DFT results

* (0001) face of 4H-SiC fully covered with OH, one on each surface Si atom, ordered monolayer of the silanetriol C4H12O3Si (O-H* + R-Si(OH)3 → O-Si(OH)2R* + H2O, R = butyl), 4.07 molecules per nm², 1 per cell: optB88-vdW on rev-vdW-DF2 geometries (remark: not checked against measurements; on the hexagonally stacked one of this polytype's two terraces; the silanes aren't cross-linked) average reaction energy per adsorbate (uncoated surface and gas as reference, negative = favourable) -0.87 eV